Task: estimate the r²SCAN result for a film, in (110) orientation, of Ti2ZnGe3 (≈8-Å-thick layer, indices in the ordered crystal's lattice basis).
Answer: work function 4.27 eV

Q: What does optB88-vdW give for a (1 0 0) slab of LaZnRhGe2 in I-4m2, no. 119 (6.2 Å thick film) (remark: doubtful: it includes the strain energy of another functional's geometry)?
A: The surface energy is 1.25 J/m2.

Task: estimate the r2SCAN+rVV10 result for a zirconium-for-titanium substitution (ZrTi) in TiNb3C2As2 in P3m1, no. 156 (1-in-4 replacement).
Answer: substitution energy -0.03 eV

Q: What does BEEF-vdW give for a (0 1 0) slab of ordered Bi2S1.5Se1.5 in Pmc2_1, no. 26 (11.5 Å thick film) (remark: doubtful: it includes the strain energy of another functional's geometry)?
A: The surface energy is 0.23 J/m2.